{"formula": "elemental silicon (Si)", "case": "substitutional Cr, charge -1, spin 3/2, about C3v symmetry, nucleus: Si with 4 Si at 2.33 to 2.36 Å, 4.01 Å from the atom with the most spin, mean of 3 alike", "xc": "r²SCAN on HSE06 geometries", "Voronoi spin population of the atom [electrons]": 0.024}